First-principles data

Formula, Symmetry, System, Theory, Result
MoReTe4, #8, -0.5% [010] uniaxial strain, PBE+D3(BJ), lattice constant a 14.28 Å; b-axis lattice constant 3.372 Å; cell parameter along the c axis 6.199 Å; ρ 8.960 g cm⁻³; average nearest-neighbour interatomic distance 2.691 Å; minimum first-shell coordination distance d_min of Re 2.654 Å
RuCo2PtAl4, #65, "biaxial ε∥ = -0.5%, (001) plane", GGA-PBEsol, lattice constant a 5.753 Å; b-axis lattice constant 11.45 Å; cell parameter along the c axis 3.013 Å; ρ 8.735 g cm⁻³; average nearest-neighbour interatomic distance 2.506 Å; minimum first-shell coordination distance d_min of Ru 2.544 Å
MnFe5Se6, #164, -, LDA, lattice constant a 3.484 Å; cell parameter along the c axis 15.52 Å; ρ 8.225 g cm⁻³; average nearest-neighbour interatomic distance 2.382 Å; minimum first-shell coordination distance d_min of Se 2.369 Å; longest Se–X distance (X = first-shell neighbor) 2.471 Å
ordered PbHf0.5Ti0.5O3, #107, 2.5 GPa, r²SCAN, lattice constant a 5.654 Å; cell parameter along the c axis 8.207 Å; ρ 9.325 g cm⁻³; average nearest-neighbour interatomic distance 2.052 Å; minimum first-shell coordination distance d_min of O 1.832 Å; longest O–X distance (X = first-shell neighbor) 2.147 Å
RuCoSi4, #166, 8 GPa, GGA-PBEsol, lattice constant a 3.691 Å; cell parameter along the c axis 19.97 Å; ρ 5.759 g cm⁻³; average nearest-neighbour interatomic distance 2.272 Å; minimum first-shell coordination distance d_min of Ru 2.401 Å; longest Ru–X distance (X = first-shell neighbor) 2.507 Å
Tl2ClI, Amm2, -3% uniaxial strain along [100], GGA-PBEsol, lattice constant a 4.756 Å; b-axis lattice constant 4.603 Å; cell parameter along the c axis 12.32 Å; ρ 7.035 g cm⁻³; average nearest-neighbour interatomic distance 3.076 Å; minimum first-shell coordination distance d_min of Cl 2.919 Å
ordered Sn0.25Ge0.5Si0.25O2, #65, -, GGA-PBEsol, lattice constant a 6.235 Å; b-axis lattice constant 6.347 Å; cell parameter along the c axis 5.866 Å; ρ 6.010 g cm⁻³; average nearest-neighbour interatomic distance 1.861 Å; minimum first-shell coordination distance d_min of Si 1.780 Å
Ta3SbO10, Pm, +1.6% uniaxial strain along [100], GGA-PBEsol, lattice constant a 5.369 Å; b-axis lattice constant 3.546 Å; cell parameter along the c axis 12.38 Å; ρ 5.810 g cm⁻³; average nearest-neighbour interatomic distance 1.880 Å; minimum first-shell coordination distance d_min of O 1.823 Å
KNa4CrO4, #31, -, PBE+U, lattice constant a 8.494 Å; b-axis lattice constant 6.022 Å; cell parameter along the c axis 6.017 Å
YCoGa4, #63, -, GGA-PBE, lattice constant a 4.120 Å; b-axis lattice constant 15.50 Å; cell parameter along the c axis 6.463 Å
Co7Cu3, #38, +2% [010] uniaxial strain, GGA-PBEsol, lattice constant a 3.995 Å; b-axis lattice constant 2.503 Å; cell parameter along the c axis 21.46 Å; ρ 9.333 g cm⁻³; average nearest-neighbour interatomic distance 2.442 Å; minimum first-shell coordination distance d_min of Co 2.416 Å
ordered MoS0.25Se1.75, #6, "biaxial ε∥ = +3%, (001) plane", r²SCAN+D3(BJ), lattice constant a 5.858 Å; b-axis lattice constant 3.383 Å; cell parameter along the c axis 12.78 Å; ρ 6.353 g cm⁻³; average nearest-neighbour interatomic distance 2.517 Å; minimum first-shell coordination distance d_min of S 2.427 Å